regular Ge-Ge bond with added H near the interface of nitrided GeO$_{2}$ on Ge(001), d$_{int}$ = 1.1 Å (in Ge, from interface #2) by r2SCAN (remark: one site in one model; the passivant doesn't stay bonded at the defect; not checked against measurements) → binding energy (positive = bound) relative to interstitial H located 7.2 Å into the Ge, with the Fermi level at the Ge valence band maximum 1.36 eV, energy gained on trapping H from an interstitial site 7.2 Å deep in the Ge with E$_{F}$ at Ge midgap 1.36 eV